IrSeBr [Pmmn] (at 1 GPa) was studied in r²SCAN+rVV10, where its calculated band gap equals 0.00 eV. Within SCAN, HfZrSeO5 [Pm] is found to have a calculated band gap of 1.21 eV.